Calculated properties

According to DFT-r2SCAN, P at the Σ3 (111)[1-10] symmetric tilt grain boundary (coherent twin) in fcc Cu (substituting for Cu, 6.02 solute atoms per nm²) (remark: the solute's site lies off the boundary plane) has a d_min(P-Cu) of 2.53 Å, a net Bader charge of the P solute atom of -0.56 e and a grain boundary expansion relative to the clean boundary, measured along the boundary normal of 0.00 Å.